Calculated properties

[LDA] WMoBi2Cl2 [P-6m2]: net moment = 0.00 μB per atom
[PBE+D3(BJ)] MoVS4 [P-6m2]: net moment = 0.13 μB per atom
[GGA-PBE] Pd3Co3FeMn [P4mm], (001) in-plane biaxial strain of +1.6%, no out-of-plane cell relaxation: net moment = 1.62 μB per atom
[GGA-PBE] FePt3 [Cmmm], (001) in-plane biaxial strain of +4.5%, no out-of-plane cell relaxation: net moment = 1.06 μB per atom [measured: unstrained FePt3 (disordered fcc, Fm-3m): saturation moment per atom 1 μB (disordered by cold working, low temperature)]
[r²SCAN] MnLi2O2F [Cc], ε_biax = -1% in the (001) plane: net moment = 0.67 μB per atom
[GGA-PBE] ordered NaCrP0.25As0.75 [Pmm2], under uniaxial strain of +0.8% in the [001] direction: net moment = 0.75 μB per atom
[GGA-PBEsol] FeCo3 [Pm-3m], lattice parameters set to Pt3Fe values: net moment = 2.04 μB per atom
[GGA-PBEsol] Mn2AsPS6, atomically thin sheet, +1.5% in-plane biaxial strain: net moment = 0.40 μB per atom
[r²SCAN] RbInMn2F10 [Pmma]: net moment = 0.57 μB per atom
[LDA] NiMnCoFe3 [P4mm]: net moment = 0.55 μB per atom
[revPBE] Al2CuCo [P4/mmm], pressure: 5 GPa: net moment = 0.12 μB per atom
[GGA-PBE] Ni2MnGa [Fm-3m], -0.75% uniaxial strain along [111]: net moment = 1.01 μB per atom [measured: unstrained Ni2MnGa (Fm-3m): saturation moment per atom 1.04 μB]
[WC] FeScLa2O6 [Pm]: net moment = 0.43 μB per atom
[r²SCAN] GaFeF5 [Cmcm]: net moment = 0.00 μB per atom
[GGA-PBEsol] ordered Cd0.5Hg0.5MnS2 [P3m1] (remark: not the ground state): net moment = 1.25 μB per atom
[GGA-PBE] Ni3Pt [C2/m], FM ordering: net moment = 0.58 μB per atom [measured: Ni0.75Pt0.25 (alloy): saturation moment per atom 0.44 μB]
[vdW-DF-cx] PtVS2Se2 [P-3m1], (0001) in-plane biaxial strain of +1.6%, no out-of-plane cell relaxation: net moment = 0.20 μB per atom
[LDA] thulium antimonide (TmSb) [Fm-3m]: net moment = 0.83 μB per atom
[LDA] Ni3VTe8, atomically thin sheet, +1.5% in-plane biaxial strain: net moment = 0.11 μB per atom
[GGA-PBE] MoV2TaO6 [R3] (remark: doubtful): net moment = 0.30 μB per atom
[HSEsol] ordered MnSe0.5Te0.5 [R3m], antiferromagnetic order between adjacent (0001) planes: net moment = 0.00 μB per atom
[GGA-PBEsol] rhombohedral BiFeO3 [R3c], -3% uniaxial strain along [1-100], other dimensions held: net moment = 0.00 μB per atom [measured: BiFeO3 (perovskite): saturation moment per atom 0.01 μB (in a saturating field, 5 K, weak ferromagnetism of canted antiferromagnet, epitaxial film, SQUID magnetometry)]
[rev-vdW-DF2] rutile vanadium dioxide [P42/mnm]: net moment = 0.33 μB per atom
[GGA-PBE] CrCdSTe [P3m1], +1% uniaxial strain along [1-100], other dimensions held: net moment = 0.91 μB per atom